Calculated properties

Rb2LiGaF6 [R-3m] by DFT (r2SCAN) → bulk modulus B 47 GPa
BeGeAsP [Cc, No. 9] by hybrid DFT (HSE06) → calculated minimum direct energy gap 1.73 eV
AgMg2AlSe4 [I-42m] by derived from AMSET without the carriers' screening of phonons (r2SCAN's bands fitted to HSE06's, with spin-orbit coupling), and from the phonons' Boltzmann equation (r2SCAN) → n-type zT_max at 600 K with κ_lat extrapolated from 300 K 0.167
chalcopyrite LiInSe2 [I-42d, No. 122] by AMSET without the carriers' screening of phonons (r2SCAN's bands fitted to HSE06's, with spin-orbit coupling) → μ_e (AMSET, 600 K) 45 cm²/(V s), n-type PF_max at 600 K calculated with AMSET 3.1 μW/(cm K²), Seebeck coefficient calculated with AMSET at 600 K and an electron concentration of 10¹⁹ cm⁻³ -217 uV/K, maximum figure of merit zT under electron doping at 600 K using an assumed lattice thermal conductivity 0.16, electron drift mobility along the second-best axis at T = 600 K from AMSET 45 cm²/(V s), intrinsic electron–polar-phonon scattering rate at 600 K 135.5 per ps
GdZnSi3 [Cmmm, No. 65], (111)-oriented surface by r2SCAN+rVV10 (remark: perhaps lowered by a distortion) → surface energy γ 0.79 J/m2
Y2GaN3 [C2/c, No. 15] by DFT (r2SCAN) → volume 13.6 Å³/atom
pyrochlore Y2Ir2O7 by DFT (r2SCAN) → maximum atomic magnetic moment μ_max 0.50 μ_B, magnetisation μ_0M 0.18 T, absolute value of the spin polarization at E_F 88 %, E(lowest non-FM order) − E(FM) 7 meV per magnetic atom
InSe3 [P1, No. 1] by r2SCAN+rVV10 → maximum directional lattice thermal conductivity at 300 K from the Boltzmann transport equation with r2SCAN 2.06 W/m·K